{"compound": "amorphous In-Zn oxide (In:Zn = 1:5)", "system": "Zn atom (bonded to 4 O at 1.91 to 2.04 Å) (the higher in coupling of 2 such), defect-free, quenched sample 3", "method": "r2SCAN", "remark": "such values missed their lab check; a learned potential made the glass", "⁶⁷Zn quadrupolar coupling constant C_Q [MHz]": 23.5, "asymmetry parameter η of the electric field gradient tensor": 0.49}
{"compound": "a-In–Ga–Zn–O with cation ratio In:Ga:Zn = 5:1:6", "system": "Zn atom (bonded to 4 O; 2.35 Å from the defect) at interstitial H (charge -1; as H on metal; nearest metals Zn at 1.6 Å, In at 2.0 Å, Zn at 2.4 Å, Zn at 2.6 Å and Zn at 3.2 Å)", "method": "HSE06 on r2SCAN geometries", "remark": "such values missed their lab check; a learned potential made the glass; usually not the lowest form at this charge; includes a lasting rearrangement of the glass", "⁶⁷Zn quadrupolar coupling constant C_Q [MHz]": -19.8}
{"compound": "amorphous indium-zinc oxide (1:2 In:Zn)", "system": "Zn atom (bonded to 5 O at 2.01 to 2.22 Å), quenched sample no. 5, free of defects", "method": "r2SCAN", "remark": "such values missed their lab check; a learned potential made the glass", "⁶⁷Zn quadrupolar coupling constant C_Q [MHz]": 24.3, "asymmetry parameter η of the electric field gradient tensor": 0.21}
{"compound": "amorphous In-Ga-Zn oxide (In:Ga:Zn = 2:1:3)", "system": "Zn atom (bonded to 4 O; 2.77 Å from the defect) at interstitial H (charge -1; as H on metal; nearest metals Zn at 1.7 Å, Zn at 1.9 Å, Zn at 2.5 Å, Zn at 2.8 Å and Zn at 3.1 Å)", "method": "LAK on r2SCAN geometries", "remark": "such values missed their lab check; a learned potential made the glass; usually not the lowest form at this charge; includes a lasting rearrangement of the glass", "⁶⁷Zn quadrupolar coupling constant C_Q [MHz]": -21.7}
{"compound": "amorphous In-Zn oxide (In:Zn = 2:1)", "system": "Zn atom (bonded to 4 O; to 5 O without the defect; 3.80 Å from the defect) at interstitial H (charge -1; as a hydroxyl; nearest metals Zn at 2.4 Å, Zn at 2.6 Å, In at 2.7 Å, In at 2.8 Å and In at 2.8 Å)", "method": "HSE06 on r2SCAN geometries", "remark": "such values missed their lab check; a learned potential made the glass; it may ionize in a larger cell; metals trap two of the electrons, and in HSE06 such forms are almost never as stable as charge +1", "⁶⁷Zn quadrupolar coupling constant C_Q [MHz]": -23.1}
{"compound": "amorphous gallium-zinc oxide (1:1 Ga:Zn)", "system": "Zn atom (bonded to 4 O; 2.46 Å from the defect) at interstitial H (charge +1; as a hydroxyl; nearest metals Zn at 2.5 Å, Ga at 2.5 Å, Ga at 2.5 Å, Ga at 2.6 Å and Zn at 2.8 Å)", "method": "HSE06 on r2SCAN geometries", "remark": "such values missed their lab check; a learned potential made the glass; includes a lasting rearrangement of the glass", "⁶⁷Zn quadrupolar coupling constant C_Q [MHz]": 20.4}
{"compound": "a-In–Ga–Zn–O with cation ratio In:Ga:Zn = 5:1:3", "system": "Zn atom (bonded to 4 O; 3.90 Å from the defect) at an O vacancy with one H 3.0 Å away (charge -1; as H on metal; the missing O was bonded to 1 Ga and 2 Zn; the metals nearest to the vacant site are Ga at 1.6 Å, Zn at 1.7 Å, Zn at 2.0 Å, Zn at 3.0 Å and Zn at 3.2 Å)", "method": "LAK on r2SCAN geometries", "remark": "such values missed their lab check; a learned potential made the glass; it may ionize in a larger cell; metals trap two of the electrons, and in HSE06 such forms are almost never as stable as charge +1", "⁶⁷Zn quadrupolar coupling constant C_Q [MHz]": 23.2}
{"compound": "amorphous gallium-zinc oxide (1:2 Ga:Zn)", "system": "Zn atom (neighbours O at 1.91, 1.97, 2.00 and 2.13 Å; nearest metal Zn at 2.86 Å; 3.69 Å from the defect) at an O vacancy (charge +2; the missing O was bonded to 1 Ga and 3 Zn; nearest metals Zn at 2.3 Å, Zn at 2.8 Å, Zn at 3.3 Å, Zn at 3.3 Å and Zn at 3.6 Å)", "method": "LAK on r2SCAN geometries", "remark": "such values missed their lab check; a learned potential made the glass; includes a lasting rearrangement of the glass", "⁶⁷Zn quadrupolar coupling constant C_Q [MHz]": 24.9, "asymmetry parameter η of the electric field gradient tensor": 0.26}